* Fe at the Cu/β-Si3N4 coincidence phase boundary, (111) plane of Cu against (0001) plane of β-Si3N4, most stable site, one solute atom per 0.50 nm², matched at 9:1 surface cells, rotated by 0°, Si3N4 strained by -0.3% and -0.3%: r²SCAN (remark: an idealized interface, with no sites tried inside the Si3N4) solute-to-nearest-N distance for the Fe solute 1.93 Å, solute-to-nearest-Cu distance for the Fe solute 2.47 Å, solute-to-nearest-Si distance for the Fe solute 2.47 Å, net atomic charge of the Fe solute (Bader) 0.55 e, Hirshfeld magnetic moment on the Fe solute atom 2.88 Bohr magnetons, volume of the Voronoi polyhedron around the Fe solute 12.2 Å^3